First-principles data

GGA-PBE gives an atomically thin sheet of SeTeTi a lattice constant a of 3.656 Å and a height between the outermost atoms of 3.265 Å.
PBE+D3(BJ) gives ordered ZrS1.5Te0.5 in P3m1, trigonal a lattice constant a of 3.683 Å and a lattice constant c of 12.11 Å.